1. CsCP [R3m, No. 160]: LAK mh* (harmonic average over directions) 1.759 m_0
2. Nb2ZnGa5 [Cmmm, No. 65]: PET-MAD-S 1.6 (machine-learned potential) incompressibility 114 GPa
3. Mg5ZnTe6 [P-31m, No. 162], +2% strain along [0001], no Poisson relaxation: HSE06 calculated band-gap energy 0.5 eV
4. TiAgAu [I4mm]: AM05 formation enthalpy -0.2 eV per atom